Simulation summary

Compound & System & Method & Remark & Total in-plane IR intensity per cell (both components added) [km/mol] \\
\hline
low-cristobalite SiO2(101) (single-silanol coverage: 4.9 nm⁻²) & band of the symmetric N-C stretch of CH3 bonded to N (mixed with the rock of CH3 bonded to N; Si-N stretch of N bonded to two C and Si; the higher in wavenumber of 2 such; one mode per cell) at the reacting site after the step O-SiMe3* + SiH(NMe2)3 → O-SiH(NMe2)2* + SiMe3(NMe2) (earlier: SiMe3(NMe2) binds at O-H and loses NMe2 as HNMe2), 1.6 nm² cell & PBEsol & not checked against measurements; the product may have lower forms; rough, from few k-points & 110 \\